Calculated properties

## monoclinic ZrO₂ (space group P2₁/c), N on the O site neighboring Ti on the Zr site, C1-symmetric defect at the 3-fold O site, q = +3
HSE06 at r²SCAN's lattice results
interatomic distance d_N–O from the defect N, averaged over 2 adjacent O atoms: 1.419 angstrom